{"compound": "C on N's site in a stack of monoclinic HfO2(010) between TiN(001) electrodes with 3.7 more O per nm²", "system": "in the electrode's outer plane at interface 1, at a site bonded to 5 Ti, 9.4×10¹³ per cm²", "method": "DFT-PBEsol", "remark": "one site in one model; not checked against measurements", "ΔE_form (Fermi level of the electrode, bulk graphite and N2 molecule references) [eV]": 2.33}
{"compound": "o-HfO2", "space_group": "Pca21", "system": "Mg-Si pair (Mg_Hf–Si_Hf), in its lowest form at each charge", "method": "DD-r²SCAN", "remark": "not checked against measurements", "relaxation volume of the defect with charge -2, electron chemical potential at the VBM [Å^3]": -2.1, "relaxation volume of the defect with charge -2, electron chemical potential at the CBM [Å^3]": -5.8, "slope of defect formation energy vs. (001) biaxial tensile strain, charge state -2, Fermi level at VBM [meV/%]": 128, "dE_f/dε (uniaxial stress ∥ [100], tensile ε > 0, q = -2, E_F = E_VBM) [meV/%]": 47}
{"compound": "rock salt Al0.75Sc0.25N with La on 4.17% of the cation sites", "system": "stress-free, one quasi-random Al34Sc12La2N48 cell", "method": "DFT (LDA)", "remark": "not checked against measurements", "a [angstrom]": 4.211}
{"compound": "the gas-phase reaction P(OtBu)3 → P(OH)(OtBu)2 + Me2C=CH2", "method": "ωB97M(2)//PBE0-D3(BJ)", "remark": "not checked against measurements", "ΔH^‡(298 K), single step [kJ/mol]": 214.5}
{"compound": "[Ti(OH)4(H2O)2](aq) + C3H7NO2 ⇌ [Ti(C3H6NO2)(OH)3(H2O)](aq) + 2 H2O", "system": "ligand, in any protonation state: β-alaninate", "method": "PBE0-D3(BJ)/SMD//B3LYP-D4 with 12 explicit outer waters", "remark": "not checked against measurements, and ωB97M-V/SMD's mean absolute error on binding constants is 1.8 log units", "common logarithm of the reaction equilibrium constant at 25 °C": 5.0}
{"compound": "gas-phase reaction GaH2(OSiMe3) → GaH2 + OSiMe3", "method": "a collision-limit estimate on PBE0-D3(BJ)", "remark": "not checked against measurements", "upper limit of log10 k∞ (k∞ in s⁻¹) at 200 °C": -30.7, "upper limit of log10 k∞ (k∞ in s⁻¹) at 300 °C": -22.2, "upper limit of log10 k∞ (k∞ in s⁻¹) at 400 °C": -16.1}
{"compound": "gas-phase dissociative electron attachment e⁻ + SnH3(SMe) → SnH2(SMe) + H⁻", "method": "B2GP-PLYP-D3(BJ)//ωB97X-D3(BJ)", "remark": "not checked against measurements", "0 K thermochemical threshold energy [eV]": 2.49}
{"compound": "gas-phase abstraction Ru(cymene)(chd) + OH → Ru(cyclo[C(CH(CH3)2)CHCHC(CH2)CHCH])(chd) + H2O", "system": "chd: 1,3-cyclohexadiene, cymene: p-cymene", "method": "transition-state theory with Eckart tunneling on ωB97M-V//ωB97X-D3(BJ)", "remark": "not checked against measurements; overstated, as the saddle lies below the reactants", "log10 rate constant (cm3 molecule-1 s-1, 100 °C, high-P limit)": -9.3, "log10 rate constant (cm3 molecule-1 s-1, 200 °C, high-P limit)": -9.3, "log10 rate constant (cm3 molecule-1 s-1, 300 °C, high-P limit)": -9.6, "log10 rate constant (cm3 molecule-1 s-1, 400 °C, high-P limit)": -10.0}
{"compound": "the gas-phase ion-pair formation e⁻ + SeMe → Se⁻ + CH3⁺ + e⁻", "method": "B2GP-PLYP-D3(BJ)//ωB97X-D3(BJ)", "remark": "not checked against measurements", "0 K thermochemical threshold energy [eV]": 10.45}
{"compound": "reaction GeCl2(NH2)2(g) + e⁻ → GeCl2(NH2)(g) + NH2⁺(g) + 2e⁻", "method": "B2GP-PLYP-D3(BJ)//ωB97X-D3(BJ)", "remark": "not checked against measurements", "0 K thermochemical threshold energy [eV]": 14.70}
{"compound": "oxygen vacancy in amorphous In–Ga–O (In:Ga = 1:2)", "system": "mean over samples, Fermi level at the conduction band minimum, against ½O2", "method": "HSE06 (relaxed in HSE06)", "remark": "a learned potential made the glass; not checked against measurements", "formation plus migration energy for long-range diffusion, from the lowest-energy site, charge state +2 [eV]": 3.92}
{"compound": "gas-phase dissociative ionization e⁻ + AlMe3(NHMe2) → AlMe2(NHMe2)⁺ + CH3 + 2 e⁻", "method": "B2GP-PLYP-D3(BJ)//ωB97X-D3(BJ)", "remark": "not checked against measurements", "0 K thermochemical threshold energy [eV]": 8.27}